{"formula": "Ag2GeF6", "sg": "P21/c", "xc": "DFT (r2SCAN)", "fluorine 2p occupation number per atom": 5.6, "fluorine 2p band centre (filled states only, valence band top at zero) [eV]": -4.03}
{"formula": "HfZrBiSb", "sg": "P-3m1", "xc": "r2SCAN+rVV10", "bismuth 6p occupation number per atom": 3.6, "barycentre of the filled part of the Bi 6p band referenced to the Fermi energy [eV]": -3.15, "antimony 5s occupation number per atom": 1.5, "barycentre of the filled part of the Sb 5s band referenced to the Fermi energy [eV]": -10.54, "antimony 5p occupation number per atom": 3.7, "barycentre of the filled part of the Sb 5p band referenced to the Fermi energy [eV]": -3.86}
{"formula": "Zr2RhAl3", "sg": "R-3m", "xc": "DFT (r2SCAN)", "zirconium 4d occupation number per atom": 3.0, "barycentre of the filled part of the Zr 4d band referenced to the Fermi energy [eV]": -1.70, "rhodium 4d occupation number per atom": 8.4, "barycentre of the filled part of the Rh 4d band referenced to the Fermi energy [eV]": -2.86, "aluminum 3p occupation number per atom": 2.3, "barycentre of the filled part of the Al 3p band referenced to the Fermi energy [eV]": -3.22}
{"formula": "Cu3TiTe3Se", "sg": "R3m", "xc": "r2SCAN+rVV10", "copper 3d occupation number per atom": 9.7, "barycentre of the filled part of the Cu 3d band referenced to the Fermi energy [eV]": -2.47, "titanium 3d occupation number per atom": 2.9, "barycentre of the filled part of the Ti 3d band referenced to the Fermi energy [eV]": -1.83, "tellurium 5s occupation number per atom": 1.8, "barycentre of the filled part of the Te 5s band referenced to the Fermi energy [eV]": -11.10}
{"formula": "Fr2RbAmCl6", "sg": "Fm-3m", "xc": "r2SCAN+rVV10", "rubidium 4p occupation number per atom": 6.0, "rubidium 4p band centre (filled states only, valence band top at zero) [eV]": -9.69, "americium 6d occupation number per atom": 1.9, "americium 5f occupation number per atom": 6.3, "americium 5f band centre (filled states only, valence band top at zero) [eV]": -0.63, "chlorine 3p occupation number per atom": 5.6}
{"formula": "NaTl2NpBr6", "sg": "P21/c", "xc": "r2SCAN+U", "bromine 4p occupation number per atom": 5.4, "bromine 4p band centre (filled states only, valence band top at zero) [eV]": -2.36}
{"formula": "La2Ni3GaGe4", "sg": "P-4m2", "xc": "DFT (r2SCAN)", "lanthanum 5d occupation number per atom": 2.3, "barycentre of the filled part of the La 5d band referenced to the Fermi energy [eV]": -2.88, "lanthanum 4f occupation number per atom": 0.2, "barycentre of the filled part of the La 4f band referenced to the Fermi energy [eV]": -1.84, "nickel 3d occupation number per atom": 8.9, "barycentre of the filled part of the Ni 3d band referenced to the Fermi energy [eV]": -1.97}
{"formula": "Sr2NiSbO6", "sg": "I4/m", "xc": "r2SCAN+U", "nickel 3d occupation number per atom": 8.0, "nickel 3d band centre (filled states only, valence band top at zero) [eV]": -3.52, "antimony 5s occupation number per atom": 0.6, "antimony 5s band centre (filled states only, valence band top at zero) [eV]": -8.20, "antimony 5p occupation number per atom": 1.0, "antimony 5p band centre (filled states only, valence band top at zero) [eV]": -4.75}
{"formula": "C14H8Mn2MoN12", "sg": "P-1", "xc": "r2SCAN+rVV10", "nitrogen 2p occupation number per atom": 3.7, "nitrogen 2p band centre (filled states only, valence band top at zero) [eV]": -4.86, "hydrogen 1s occupation number per atom": 0.6, "hydrogen 1s band centre (filled states only, valence band top at zero) [eV]": -7.86}
{"formula": "perovskite YRuO3", "xc": "DFT (r2SCAN)", "yttrium 4d occupation number per atom": 1.2, "yttrium 4d band centre (filled states only, valence band top at zero) [eV]": -5.13, "ruthenium 4d occupation number per atom": 6.3, "ruthenium 4d band centre (filled states only, valence band top at zero) [eV]": -2.76, "oxygen 2p occupation number per atom": 4.9, "oxygen 2p band centre (filled states only, valence band top at zero) [eV]": -4.83}
{"formula": "Ca2AgZn3Sn4", "sg": "P-4m2", "xc": "DFT (r2SCAN)", "tin 5p occupation number per atom": 3.6, "barycentre of the filled part of the Sn 5p band referenced to the Fermi energy [eV]": -2.86}
{"formula": "YTaPt2Sn2", "sg": "Pmn21", "xc": "DFT (r2SCAN)", "yttrium 4d occupation number per atom": 2.2, "yttrium 4d band centre (filled states only, valence band top at zero) [eV]": -2.42, "tantalum 5d occupation number per atom": 3.8, "tantalum 5d band centre (filled states only, valence band top at zero) [eV]": -2.64, "platinum 5d occupation number per atom": 8.9, "platinum 5d band centre (filled states only, valence band top at zero) [eV]": -4.07}